DFT results

HfIn<sub>2</sub>Cl<sub>2</sub>Br<sub>4</sub> (C2/m), (110) surface plane, film 11.7 angstroms in thickness; HSE06; calculated energy band gap 3.58 eV
Ag4Cu (P4/nmm), (100) surface, 7.1 Å film; HSE06; calculated energy band gap 0.00 eV
PtNi3 (R-3m), (10-10) surface, 4.5 Å film; HSE06; calculated energy band gap 0.00 eV
ordered In<sub>0.8</sub>Al<sub>0.2</sub>Sb (I-4m2), (100) surface plane, film 4.6 angstroms in thickness; BEEF-vdW; calculated energy band gap 1.05 eV
HfIn<sub>2</sub>O<sub>5</sub>, (001) surface slab, roughly 11 angstroms thick, using the ordered phase's crystallographic axes, outermost indium atoms replaced by vanadium; vdW-DF (remark: doubtful: so small a gap may close between the k-points); calculated energy band gap 0.08 eV
Ga<sub>4</sub>Rh<sub>5</sub>Ti (P4/mmm), (101) surface plane, film 11.5 angstroms in thickness; HSE06; calculated energy band gap 0.00 eV
CuAg<sub>2</sub>PS<sub>4</sub> (Aem2); HSE06; calculated energy band gap 2.34 eV
NiPt<sub>3</sub>Fe<sub>2</sub> (P4/mmm), (110) surface plane, film 3.8 angstroms in thickness; PBEsol+DMFT; calculated energy band gap 0.00 eV
Ta2Mo2C3 (C2/m); PBEsol; calculated energy band gap 0.00 eV
Ga<sub>3</sub>PtBa, (100) surface slab, thickness: approx. 11 Å; HSE12s; calculated energy band gap 0.00 eV
Hf<sub>5</sub>CN<sub>4</sub> (C2/m), (100) surface plane, film 18.5 angstroms in thickness; HSE06; calculated energy band gap 0.00 eV
RuTi<sub>3</sub> (Fm-3m), (110) surface plane, film 8.8 angstroms in thickness; PBEsol; calculated energy band gap 0.00 eV